| formula | case | method | remark | initial-state ΔBE(O 1s) vs. the O mean in the defect-free film [eV] | initial-state O 1s core-level binding energy shift relative to the same atom in the defect-free structure [eV] |
|---|---|---|---|---|---|
| a-InGaZnO$_{4}$ model prepared by cooling at 270 K/ps | O atom (bonded to 2 In and 1 Ga; 2.95 Å from the defect) at an O vacancy holding two H (charge 0; as two H on metals; the missing O was bonded to 2 In and 2 Zn; nearest metals Zn at 1.8 Å, Zn at 2.0 Å, In at 2.2 Å, Ga at 3.4 Å and Ga at 3.5 Å) | DFT-r2SCAN | not checked against measurements; a learned potential made the glass; includes a lasting rearrangement of the glass; with the core hole its sign may differ | -0.94 | -0.13 |